{"formula": "CuCeOTe", "sg": "P4/nmm", "xc": "DFT-r2SCAN", "magnetization M [μB/atom]": 0.2}
{"formula": "Al2ZnCu4Ti", "sg": "P4/mmm", "case": "Li-on-Zn substitution (Li_Zn), 1 of 4 replaced", "xc": "r²SCAN+SOC", "energy of substitution [eV]": -0.3}
{"formula": "RhInF6", "sg": "C2/m", "case": "sheet, 1 ML", "xc": "optB88-vdW", "VBM depth below vacuum [eV]": 7.6}
{"formula": "hexagonal BaTiO3", "sg": "P63/mmc", "experimental value": "BaTiO3 (P4mm): formation enthalpy -1659.8 kJ/mol (298 K)", "xc": "DFT-HSE06", "remark": "doubtful: it includes the strain energy of another functional's geometry", "enthalpy of formation [eV/atom]": -3.2}